Computed values

Calculations on Al2CuCo3 (P3m1) (at a pressure of 1.5 GPa) with GGA-PBEsol (remark: doubtful) yield a net spin moment of 0.60 μB/atom.
Calculations on Ta2LiNaO6 (R3) (R3-ordered, unlike-pair fraction 50%) with GGA-PBEsol yield a formation energy per atom of -2.57 eV atom⁻¹.
With WC, we obtain for RbNa2Bi (Pmmn) a cell volume per atom of 37.6 Å3/atom.
Calculations on Pb4CdTe5 (P-6m2) with HSEsol yield a calculated bandgap energy of 0.37 eV.
With r2SCAN+D3(BJ), we obtain for AgNCO (Pm) (Pm-ordered, unlike-pair fraction 0%) a calculated bandgap energy of 0.00 eV.
Calculations on Ce2AsCl2I (P4mm) (+2% uniaxial strain along [001]) with LAK yield a density of electronic states g(E) within roughly 0.2 eV on either side of the Fermi level of 2.078 states/eV per atom, a spin polarization near the Fermi level of 99.08 % and a max. atomic spin moment m_s of 1.101 μB.
With r²SCAN, we obtain for Ni7PtPdFe3 (Pmmm) a cell volume per atom of 11.8 Å3/atom.
With r²SCAN, we obtain for Ba3Ti2MnO9 (P63/mmc) a max. atomic spin moment m_s of 2.870 μB.
Calculations on magnesium orthogermanate (Imma) with GGA-PBEsol yield a calculated bandgap energy of 3.03 eV. Experimentally, Mg2GeO4 (spinel, Fd-3m) has an optical gap of 5.1 eV (film, spectroscopic ellipsometry).
Calculations on GaZnMg (I4mm) with PET-OMat-S (machine-learned potential) (remark: doubtful: it relaxed to a cell whose proportions differ from the given one's by over 8%) yield an elastic constant C11 of 45.43 GPa, an elastic constant C12 of 50.25 GPa, an elastic constant C13 of 41.39 GPa, an elastic constant C33 of 67.39 GPa and an elastic constant C44 of 6.76 GPa.
With GGA-PBEsol, we obtain for CoGe2 (Cmce) (+1% uniaxial strain along [100]) a density of electronic states g(E) within roughly 0.4 eV on either side of the Fermi level of 0.445 states/eV per atom, a strain energy of 0.820 meV per atom and a longitudinal stress in uniaxial tension (+) or compression (−) of 1.970 GPa.
With LDA, we obtain for Rh3W (I4/mmm) a density of electronic states g(E) within roughly 0.2 eV on either side of the Fermi level of 0.709 states/eV per atom.